Calculated properties

ZrCuGa2 (space group P4/mmm) by DFT-r2SCAN → absorptive part of the interband relative permittivity at 3 eV 16, absorptive part of the interband relative permittivity at 5 eV 12